DFT results

| Compound | Space group | Case | Method | Remark | Result |
|---|---|---|---|---|---|
| GaIn3AlN5 | R3m | - | DFT-HSE06 | - | cell volume per atom 13.6 A^3/atom |
| Zr3TiN | Pm-3m | - | PBEsol+DMFT | - | largest local d moment surviving at long times in the paramagnet 0.443 Bohr magnetons; instantaneous d-shell moment (maximum over sites) 1.694 Bohr magnetons; ratio of the quasiparticle effective mass to the band mass 1.215 |
| LiO2Br | P4_2/ncm | +1.2% biaxial strain parallel to (001) | r²SCAN+D3(BJ) | - | energy difference ΔE with respect to the unstrained lattice 0.537 meV/atom; average of the two in-plane principal stresses (tension taken as positive) 0.599 GPa |
| NbW3S3Se5 | P3m1 | under an applied pressure of 3 GPa | r²SCAN+D3(BJ) | - | unit-cell parameter a 3.254 Å; lattice constant c 24.65 Å; density ρ 8.343 g/cm3; average nearest-neighbor distance ⟨d_NN⟩ 2.484 Å; d_min(W–first shell) 2.411 Å; maximum first-shell bond length around tungsten 2.524 Å |
| Y2Ni2CGe2 | C2/m | at 12 GPa | DFT-PBEsol | - | mean density of states in a window of roughly ±0.2 eV centred on E_F 0.714 states/eV per atom |
| TlIBr6 | P-1 | using the KIBr6 cell parameters | DFT-r2SCAN | - | average nearest-neighbor distance ⟨d_NN⟩ 2.702 Å; ⟨d⟩ from the Tl site to its 6 NNs 3.489 Å |
| RuPtPdCu | F-43m | - | MACE-MPA-0 (machine-learned potential) | - | cell volume per atom 14.7 A^3/atom |
| Ga3PAs2 | P-3m1 | using the In3PAs2 cell parameters | WC | - | mean density of states in a window of roughly ±0.2 eV centred on E_F 0.644 states/eV per atom |
| Cd3HgS2Te2 | R3m | - | DFT-r2SCAN | doubtful: differences from other cells or methods may come from unequal k-meshes, smearings or other settings | Voigt–Reuss–Hill shear modulus 14.60 GPa; E_Hill 39.73 GPa; C11 71.96 GPa; C12 36.69 GPa; C13 33.15 GPa; C33 78.32 GPa |
| SrMgPd2Zn | I-4m2 | - | DFT-PBEsol | - | theoretical VBM–CBM gap 0.00 eV |
| HfTiP | P-62m | +0.5% axial strain in the [11-20] direction | DFT-PBEsol | - | reflectance at 589 nm 58.79 %; real part of the complex refractive index at 589 nm 2.740; extinction coefficient κ (λ = 589 nm) 3.551; real part of the complex refractive index at 193 nm 2.123; extinction coefficient κ (λ = 193 nm) 2.109 |
| MgFeSn | P4/nmm | ferromagnetic alignment | DFT-PBEsol | - | magnetic moment 0.74 μ_B/atom |